[DFT-LDA] IrSn₂Pb₂ (No. 30) (remark: doubtful: it includes the strain energy of another functional's geometry): energy of mixing from IrSn4 and IrPb4 in the P4/nbm structure = 13.68 meV/atom